## GeS, sheet, -1.5% uniaxial strain along a shortest lattice vector
PBE results
E_vac − E_VBM: 5.1 eV